{"formula": "amorphous HfO2 with 6.7×10¹⁴ OH/cm²", "case": "reaction O-H* + HfCp2Me2 → O-Hf(C5H5)2Me* + CH4 (HfCp2Me2 = bis(cyclopentadienyl)dimethylhafnium) at a full inhibitor layer of acetylacetone (enol) (bound by Hacac + OH* → C5H7O2* + H2O; 3.3 per nm²), less one molecule per cell,, cell footprint 1.19 nm²", "xc": "rev-vdW-DF2//r²SCAN+rVV10", "remark": "not checked against measurements; a higher saddle may lie on the way; a spectator ligand has slipped on or left its metal; an unconfirmed saddle; one patch of a glass that a learned potential made", "transition-state energy referenced to the reactants at infinite separation [eV]": 2.17, "activation barrier relative to the adsorbed state [eV]": 2.71, "increase in TS energy caused by the inhibitor, relative to the uninhibited surface, each at its best site [eV]": 2.44}
{"formula": "Si(100)-(2×1), with one Cl on each dimer atom", "case": "reaction PH3 → PH2* + H* (opening one of the surface's Si-Si bonds), 1.18 nm² cell", "xc": "ωB97M-V//r²SCAN+rVV10", "remark": "not checked against measurements", "E(adsorbed products) − E(separated reactants) [eV]": 0.31}
{"formula": "SrTiO3 perovskite", "case": "(001) film at +0.5% biaxial strain, space group Ima2, pseudocubic axes a ≤ b", "xc": "LDA", "remark": "the same calculation in r2SCAN+rVV10 missed its lab check; the cell is polar, so this may be a frozen ferroelectric's response; its symmetry isn't settled; r2SCAN+rVV10 missed a lab check of how strain shifts anatase's soft mode; omits the quantum motion that keeps real SrTiO3 non-polar", "soft-mode frequency (E ∥ a) [cm^-1]": -23, "soft phonon frequency for polarization along b [cm^-1]": -23, "soft-mode frequency (E ∥ c) [cm^-1]": 48, "ratio of the soft-mode dielectric strength to the ionic permittivity along a": 0.37, "ratio of the soft-mode dielectric strength to the ionic permittivity along b": 0.37, "relative weight of the soft mode in the phonon part of the permittivity (E ∥ c)": 0.14}
{"formula": "gas-phase reaction BCl2(Me-amd) → BCl(Me-amd) + Cl", "case": "Me-amd: N,N'-dimethylacetamidinato", "xc": "ωB97M(2)//PBE0-D3(BJ)", "remark": "not checked against measurements", "bond dissociation enthalpy at 298 K [kJ mol⁻¹]": 437.2}
{"formula": "SiH2(NHtBu)2 adsorbed on Ru(0001), with a quarter layer of O in hcp hollows (2×2)", "case": "non-dissociative adsorption, θ = 0.57 nm⁻²", "xc": "r²SCAN+rVV10", "remark": "at best metastable, as a reacted form is lower in r2SCAN+rVV10", "deformation energy of the substrate [eV]": 0.04, "energy cost of distorting the adsorbate from its free geometry to its adsorbed geometry [eV]": 0.35, "interaction energy between the deformed adsorbate and the deformed surface [eV]": -2.31, "nonlocal dispersion contribution to the adsorption energy [eV]": -0.90}
{"formula": "alpha-Al2O3", "sg": "R-3c", "case": "In on Al's site, charge +1, spin 1/2, about C1 symmetry, nucleus: Al with 6 O at 1.85 to 1.97 Å, 3.33 Å from the atom with the most spin", "xc": "DD-PBE0 on HSE06 geometries", "net spin within the atom's Voronoi cell [electrons]": -0.002}
{"formula": "vapor-phase conversion of MoO2F2 and Si2H6 into MoH(O)2F and SiH3SiH2F by exchange of ligands", "xc": "r²SCAN-D4//ωB97X-D3(BJ)", "remark": "not checked against measurements", "enthalpy change of the reaction at 298 K [kJ mol⁻¹]": 23.7}
{"formula": "wet chemical oxidation of the Si-Si bond in silicon (cluster model Si(SiH3)2(OH)-SiH3) by aqueous HO2⁻", "case": "no further explicit waters, etchant at 1 mol/L, an alternative to the lowest path found, multistep oxidation", "xc": "r²SCAN-D4/SMD//B3LYP-D4", "remark": "this method missed its lab check; rough, as a constrained structure stands in for a saddle; with so few waters the separated reactants lie too high, so the etchant seems too reactive", "maximum Gibbs energy rise from the reactants or any minimum to a later transition state at 25 °C [kJ mol⁻¹]": 50.2}
{"formula": "the gas-phase dissociation GaCl(OiPr) → Ga(OiPr) + Cl", "xc": "CCSD(T)//ωB97X-D3(BJ)", "remark": "not checked against measurements", "BDE(0 K) [eV]": 2.09}
{"formula": "gaseous SiH", "xc": "PBE0-D3(BJ)", "Si-L bond length (L bound through H) [angstrom]": 1.531, "IAO atomic charge at the Si center [e]": 0.11, "Q_Bader of the central Si [e]": 0.71}
{"formula": "TiI4 adsorbed on Al-terminated γ-TiAl(110)", "xc": "rev-vdW-DF2", "remark": "this method missed its lab check; an adsorbed state has a lower form, perhaps behind a barrier", "adsorption energy E_ads (negative = bound) [eV]": -0.99, "formation energy w.r.t. Ti(s) + HI(g) + H2(g) [eV]": -5.48}
{"formula": "gaseous Zr(OEt)⁻", "case": "triplet, anion of: ethoxozirconium", "xc": "PBE0-D3(BJ)//ωB97X-D3(BJ)", "remark": "the singlet is spin-contaminated, so the true gap is probably about twice this", "electronic energy of the singlet state with respect to the triplet state [eV]": 0.26}
{"formula": "the gas-phase reaction SiBr2(CH3)2 → SiBr(CH3)2 + Br", "xc": "CCSD(T)//PBE0-D3(BJ)", "remark": "not checked against measurements", "reaction enthalpy ΔrH at T = 298 K [kJ mol⁻¹]": 403.2}
{"formula": "dissociative attachment process e + ZrH2 → H⁻ + ZrH in the gas phase", "xc": "ωB97M-V//ωB97X-D3(BJ)", "remark": "not checked against measurements; a ground state's spin is unsure", "thermochemical threshold at 0 K [eV]": 2.29}
{"formula": "dissociative attachment process e + SeOBr2 → O + SeBr2⁻ in the gas phase", "xc": "PBE0-D3(BJ)//ωB97X-D3(BJ)", "remark": "not checked against measurements", "thermochemical threshold at 0 K [eV]": 0.98}
{"formula": "gas-phase reaction SiI2 → SiI + I", "xc": "a collision-limit estimate on PBE0-D3(BJ)", "remark": "not checked against measurements", "log10 of an upper bound on the high-pressure rate constant in s⁻¹ at 200 °C": -14.4, "log10 of an upper bound on the high-pressure rate constant in s⁻¹ at 300 °C": -9.1, "log10 of an upper bound on the high-pressure rate constant in s⁻¹ at 400 °C": -5.4}
{"formula": "the product complex of the gas-phase ligand exchange RuF5 + Zn(C2H5)2 → Ru(C2H5)F4 + Zn(C2H5)F", "case": "quartet", "xc": "r²SCAN-D4//ωB97X-D3(BJ) (ωB97X-V for some structures)", "remark": "not checked against measurements; spin-contaminated", "relative enthalpy ΔH at 298 K (isolated reactants taken as zero) [kJ mol⁻¹]": -255.4}
{"formula": "TiSi2", "sg": "Fddd", "case": "Pt_Ti at the (001) stacking fault, shift vector 1/4[110], axes chosen so that b is shortest, a intermediate and c longest", "xc": "PBEsol on r²SCAN geometries", "remark": "not checked against measurements", "ΔE_seg (site adjacent to the fault plane, nearest position, negative = segregation favored) [eV]": -0.277}
{"formula": "the product complex of the gas-phase ligand exchange Si(OCH3)4 + Al(CH3)3 → Si(CH3)(OCH3)3 + Al(CH3O)(CH3)2", "case": "singlet", "xc": "PBE0-D3(BJ)//ωB97X-D3(BJ)", "remark": "not checked against measurements", "relative enthalpy ΔH at 298 K (isolated reactants taken as zero) [kJ mol⁻¹]": -118.1}
{"formula": "a-SiO2 with OH coverage of 4.1 nm⁻²", "case": "surface O atom (bonded to H and Si; donating an H bond to O; level with the surface's top heavy atom; one of 2 alike)", "xc": "HSE06 ΔSCF on r²SCAN+rVV10 geometries", "remark": "its lab check passed, but had no case like this; one small patch, and a learned potential made the glass; the surface is metastable, as it has a lower form", "O 1s binding energy (referenced to the vacuum level, calibrated to one measured line) [eV]": 537.80, "ΔBE(O 1s) vs. the substrate peak [eV]": -0.37}
{"formula": "ordered Hf0.5Zr0.5O2", "sg": "Pc", "case": "point defect Cu_Hf, polar orthorhombic phase, Hf and Zr in alternate (001) planes, charge +2, spin 3/2, about C1 symmetry, nucleus: Zr with 7 O at 2.02 to 2.27 Å, 4.8 Å from the atom with the most spin", "xc": "HSE06", "remark": "hardly checked against measurements for such a metal; a lower, rearranged state exists; the isotropic part is numerically unsure by about 3 MHz; the isotropic part lacks core polarization", "isotropic hyperfine parameter a for zirconium-91 [MHz]": 4.60}
{"formula": "ZnInGaO4", "sg": "R3m", "case": "substitutional vanadium impurity at the In site", "xc": "HSE06", "remark": "this method missed its lab check on levels", "0–0 transition energy for hole capture starting from charge state 0 [eV]": 1.92, "reorganization energy for hole capture by the q = 0 defect [eV]": 0.97, "mean phonon energy ħω for hole capture at q = 0 [meV]": 65, "lower bound on the HR factor for hole capture at charge 0": 14.9, "classical activation barrier to radiationless hole capture at a centre of charge 0 [eV]": 0.24, "vertical emission energy for radiative hole capture by the 0 state [eV]": 0.95}
{"formula": "splitting of HfCl(NH2)2⁺ in vacuum into neutral HfCl(NH2) and the NH2 cation", "xc": "ωB97M-V//ωB97X-D3(BJ)", "remark": "not checked against measurements; the spin-orbit correction may lower a closed shell slightly too much", "E_diss at 0 K [eV]": 9.05}
{"formula": "Sc-doped rutile TiO2 with 2 Sc replacing Ti and 1 O vacancy per 8 formula units", "case": "single-domain (110) film held at -2% biaxial strain, 0 K, fixed cell, most favorable configuration found, Imm2 (No. 44), ideal rutile coordinate system with a ≤ b", "xc": "GGA-PBEsol", "remark": "the same calculation in r2SCAN+rVV10 missed its lab check; for one orientation of the dopants; undoped rutile TiO2 comes out much too soft", "large-signal εr (E ⊥ film plane, ±1 MV/cm)": 17.8, "out-of-plane induced polarization at 1 MV/cm (stiffer sense) [μC/cm2]": 1.48, "capacitive energy density at 1 MV/cm (E ⊥ film plane, stiffer bias direction) [J/cm³]": 0.74}